First-principles data

La2SbSe in P4/mmm | r²SCAN+rVV10 | nearest neighbours (La–Sb) 3.16 Å | nearest neighbours (La–Se) 3.16 Å
WAmRa2O6 in Fm-3m | r²SCAN+U | nearest neighbours (W–O) 1.96 Å | nearest neighbours (Am–O) 2.36 Å | nearest neighbours (Ra–O) 3.06 Å
Ca2In6Ga in Cmmm | r²SCAN | nearest neighbours (In–In) 2.87 Å | nearest neighbours (In–Ga) 3.38 Å | nearest neighbours (Ca–In) 3.42 Å
Y2ErK3Se6 in C2/m | r²SCAN+rVV10 | nearest neighbours (Er–Se) 2.85 Å | nearest neighbours (Y–Se) 2.88 Å | nearest neighbours (K–Se) 3.26 Å
Ag3SeF in P21/c | r²SCAN | nearest neighbours (Ag–F) 2.26 Å | nearest neighbours (Ag–Se) 2.60 Å
Al5As3S3 in Pmm2 | r²SCAN | nearest neighbours (Al–S) 2.18 Å | nearest neighbours (Al–As) 2.42 Å
Nb2LiPo4OCl10 in P1 | r²SCAN+rVV10 | nearest neighbours (Nb–O) 1.88 Å | nearest neighbours (Nb–Cl) 2.31 Å | nearest neighbours (Li–Cl) 2.32 Å | nearest neighbours (Po–Po) 2.88 Å
Ag2BrClF in C2/m | r²SCAN+rVV10 | nearest neighbours (Ag–F) 2.23 Å | nearest neighbours (Ag–Cl) 2.41 Å | nearest neighbours (Ag–Br) 2.76 Å